Formula & Symmetry & Functional & ΔH$_{f}$ [eV atom⁻¹] \\
\hline
indium titanate (In$_{2}$TiO$_{5}$) & Cmcm & HSE & -2.17 \\
HZO (HfZrO$_{4}$) & P2$_{1}$/c & r²SCAN & -3.76 \\
CuRu$_{2}$I$_{6}$ & Cm & r²SCAN & -0.14 \\
WSi2N4 & P63/mmc & r²SCAN & -1.10 \\